Calculated properties

| Formula | Method | Remark | log10 of the reverse rate coefficient in s⁻¹ per surface site at 300 °C, for unit coverages of the reacting species |
|---|---|---|---|
| reaction TiI4* + Si* → TiI3* + SiI* on Si/Ti-terminated C54-TiSi2(131) (axes a < b < c) | harmonic transition-state theory on r2SCAN+rVV10//rev-vdW-DF2 | the same calculation in rev-vdW-DF2 missed its lab check on barriers; the surface itself rearranges; close to its periodic image, so may depend on the cell's size | 7.1 |
| decomposition of adsorbed CHCC to adsorbed CHC and adsorbed atomic carbon on Al/Sc-terminated Al₃Sc(111) | harmonic transition-state theory on rev-vdW-DF2 | this method missed its lab check on barriers; an adsorbed atom has sunk below the surface; a much lower path may exist | 3.1 |